First-principles data

CH3CHNCH3 adsorbate on a Sc/Si-terminated ScSi(010) slab (bulk axes c < a < b) by RPBE//rev-vdW-DF2 (remark: the same calculation in rev-vdW-DF2 missed its lab check; the program warned about an electronic state) → adsorption energy ΔE_ads (exothermic negative) -0.68 eV, ΔE_form with CH4, NH3 and H2 gases as the energy reference 3.12 eV